Calculated properties

## cassiterite (SnO₂), Au atom occupying a Sn lattice site (Au_{Sn}), ground-state structure at each charge state q
HSE results
remark: the supercell may bias an open shell's anisotropy; a doubtful electronic state; it may have changed its form; not checked against measurements
(+1/0) charge transition level above the VBM at +2% biaxial strain in the (001) plane: 1.719 eV

## argutite (GeO₂), Ta atom occupying a Ge lattice site (Ta_{Ge}), ground-state structure at each charge state q
HSE results
remark: the supercell may bias an open shell's anisotropy; a charge isn't stable at this strain; not checked against measurements
(+1/0) charge transition level above the VBM at +2% biaxial strain in the (001) plane: 3.757 eV